DFT results

| Crystal | Case | Theory | Remark | Result |
|---|---|---|---|---|
| Si₃H₈* + I* -> SiH₃SiH₂SiH₂* + HI* step on the Si-terminated Mo₃Si(110) slab | - | harmonic transition-state theory on rev-vdW-DF2 | this method missed its lab check on barriers; an adsorbate has partly split | log10 kb (s⁻¹ per site, unit coverages) at 300 °C 10.0 |
| the reaction SiHI2* → SiHI* + I* on Co/Si-terminated CoSi(100) | - | harmonic transition-state theory on r2SCAN+rVV10//rev-vdW-DF2 | the same calculation in rev-vdW-DF2 missed its lab check on barriers; a bond is so stretched that an adsorbate may be little more than its pieces; the slab's lower magnetic state isn't used | log10 kb (s⁻¹ per site, unit coverages) at 300 °C 10.5 |
| bond cleavage in HCOOH* yielding CHOH* and O* on the (0001) facet of Ru after preadsorption of 1.3 C5H4Et per nm² | surface cell area 1.59 nm² | harmonic transition-state theory on rev-vdW-DF2 | this method missed its lab check on clean surfaces' barriers; an adsorbed state may be short-lived | log10 kb (s⁻¹ per site, unit coverages) at 300 °C 2.6 |
| reaction AlH₃* + ScI₃* → AlH₃I* + ScI₂* on the Al/Sc-terminated Al₃Sc(111) surface | - | harmonic transition-state theory on r2SCAN+rVV10//rev-vdW-DF2 | the same calculation in rev-vdW-DF2 missed its lab check on barriers; a pose with a barely broken bond is lower; the barrier may be too low, as DFT didn't follow the whole path | log10 kb (s⁻¹ per site, unit coverages) at 300 °C 10.8 |
| the reaction SiH3Cl* → SiH2Cl* + H* on Co/Si-terminated CoSi2(110) | - | harmonic transition-state theory on RPBE//rev-vdW-DF2 | it probably has a faster way to split; the saddle is mainly another motion than the bond's breaking | log10 kb (s⁻¹ per site, unit coverages) at 300 °C 5.6; log10 of the reaction probability per incident gas molecule at 300 °C -5.4 |
| reaction SiCl* → Cl* + Si* on Si-terminated tetragonal MoSi2(112) precovered with 4.8 Si per nm² | surface cell area 1.24 nm² | harmonic transition-state theory on r2SCAN+rVV10//rev-vdW-DF2 | the same calculation in rev-vdW-DF2 missed its lab check on clean surfaces' barriers; an adsorbed state may be short-lived; the barrier may be far too high, as the path may not begin at the reactant's lowest pose; the surface itself rearranges; a lower path, on which other bonds change too, may exist | log10 kb (s⁻¹ per site, unit coverages) at 300 °C 1.8 |
| reaction CuI* + B* → Cu* + BI* on Cu(111) | - | harmonic transition-state theory on optB88-vdW//rev-vdW-DF2 | the same calculation in rev-vdW-DF2 missed its lab check on barriers; the saddle is only one stage's, and another may be higher; DFT didn't follow the whole path | log10 kb (s⁻¹ per site, unit coverages) at 300 °C 10.3 |
| Al(CH₃)₃(a) + MoOCl₃(a) → Al(CH₃)₃Cl(a) + MoOCl₂(a) on a Mo(110) surface | - | harmonic transition-state theory on rev-vdW-DF2 | this method missed its lab check on barriers; a pose with a barely broken bond is lower; only an estimate, as no saddle converged | log10 kb (s⁻¹ per site, unit coverages) at 300 °C 9.6 |
| *AlCl₃ + *CuI → *AlCl₃I + *Cu on Al-terminated θ-phase CuAl₂(001) | - | harmonic transition-state theory on RPBE//rev-vdW-DF2 | the surface itself rearranges | log10 kb (s⁻¹ per site, unit coverages) at 300 °C 9.4 |
| TiI₄* + AlCl₂* ⟶ AlCl₂I* + TiI₃* step at the Al-terminated γ-TiAl (110) slab | - | harmonic transition-state theory on optB88-vdW//rev-vdW-DF2 | the same calculation in rev-vdW-DF2 missed its lab check on barriers; DFT didn't follow the whole path | log10 kb (s⁻¹ per site, unit coverages) at 300 °C 0.1 |
| reaction Rh(cyclo[CH2CHCHCHCHCH])(MeCp)* → Rh(MeCp)* + cyclo[CH2CHCHCHCHCH]* on Rh(211) | - | harmonic transition-state theory on optB88-vdW//rev-vdW-DF2 | the same calculation in rev-vdW-DF2 missed its lab check on barriers | log10 kb (s⁻¹ per site, unit coverages) at 300 °C 6.6 |
| the reaction cyclo[CH2CH2CH2CH2CH2]* → cyclo[CH2CH2CH2CH2CH]* + H* on Si-terminated C49-TiSi2(021) (axes a < c < b) | - | harmonic transition-state theory on RPBE//rev-vdW-DF2 | - | log10 kb (s⁻¹ per site, unit coverages) at 300 °C -1.1; log10 of the reaction probability per incident gas molecule at 300 °C -18.9 |
| RuCl₄* + AlCl₂* → AlCl₃* + RuCl₃* on RuAl(100) (Al termination) | - | harmonic transition-state theory on RPBE//rev-vdW-DF2 | a bond is so stretched that an adsorbate may be little more than its pieces; the saddle is only one stage's, and another may be higher; DFT didn't follow the whole path | log10 kb (s⁻¹ per site, unit coverages) at 300 °C 0.0 |
| reaction Al(CH₃)₃* + IrF₆* → Al(CH₃)₃F* + IrF₅* on the Al/Ir-terminated IrAl(110) surface | - | harmonic transition-state theory on RPBE//rev-vdW-DF2 | the barrier may be far too high, as the path may not begin at the reactant's lowest pose; only an estimate, as no saddle converged | log10 kb (s⁻¹ per site, unit coverages) at 300 °C -18.1 |
| the reaction SiCl2OC(CH3)(CHC(CH3)(O))* → acac* + SiCl2* on Ni/Si-terminated NiSi(111) | acac: acetylacetonate | harmonic transition-state theory on RPBE//rev-vdW-DF2 | - | log10 kb (s⁻¹ per site, unit coverages) at 300 °C 3.2 |
| the reaction CCCC* → CCC* + C* on Al/Co-terminated CoAl(110) | - | harmonic transition-state theory on rev-vdW-DF2 | this method missed its lab check on barriers; the program warned about an electronic state | log10 kb (s⁻¹ per site, unit coverages) at 300 °C 0.5 |
| SiBr₃I_ads → SiBr₂I_ads + Br_ads on silicon-terminated tetragonal WSi₂(112) | - | harmonic transition-state theory on RPBE//rev-vdW-DF2 | the barrier may be far too high, as the path may not begin at the reactant's lowest pose; the saddle is mainly another motion than the bond's breaking | log10 kb (s⁻¹ per site, unit coverages) at 300 °C -3.7; log10 of the reaction probability per incident gas molecule at 300 °C -9.4 |
| the reaction WHBr4* → WBr4* + H* on W(110) | - | harmonic transition-state theory on optB88-vdW//rev-vdW-DF2 | the same calculation in rev-vdW-DF2 missed its lab check on barriers; only an estimate, as no saddle converged; a reactant or product has no intact minimum | log10 kb (s⁻¹ per site, unit coverages) at 300 °C 6.0 |
| Ti(C₂H₅)(CH₃)Cl₂* + H* -> Ti(CH₃)Cl₂* + C₂H₆* step on the Al-terminated Al₃Ti(110) slab | - | harmonic transition-state theory on r2SCAN+rVV10//rev-vdW-DF2 | the same calculation in rev-vdW-DF2 missed its lab check on barriers; may include the slab's own magnetism | log10 kb (s⁻¹ per site, unit coverages) at 300 °C 0.7 |
| the reaction MoO2(HBr)N* → MoO2N* + HBr* on Mo/N-terminated β-Mo2N(001) | - | harmonic transition-state theory on RPBE//rev-vdW-DF2 | only an estimate, as no saddle converged; a reactant or product has no intact minimum | log10 kb (s⁻¹ per site, unit coverages) at 300 °C 13.1 |
| fragmentation SiH₃SiH₂SiH₂(a) → SiH₃SiH₂(a) + SiH₂(a) on (210)-oriented TiSi with silicon termination (axis convention b < c < a) | - | harmonic transition-state theory on RPBE//rev-vdW-DF2 | - | log10 kb (s⁻¹ per site, unit coverages) at 300 °C 5.3 |
| scission of SiH₄* into SiH₃* and H* on the (011) face of PtSi terminated by Si (axes b < a < c) | - | harmonic transition-state theory on RPBE//rev-vdW-DF2 | - | log10 kb (s⁻¹ per site, unit coverages) at 300 °C -2.9; log10 of the reaction probability per incident gas molecule at 300 °C -7.8 |
| splitting of chemisorbed SiHI₂ into adsorbed SiHI and an iodine adatom on Si-terminated TaSi₂(101̄2) | - | harmonic transition-state theory on RPBE//rev-vdW-DF2 | the surface itself rearranges; no saddle, as the path falls straight to the products | log10 kb (s⁻¹ per site, unit coverages) at 300 °C 7.0 |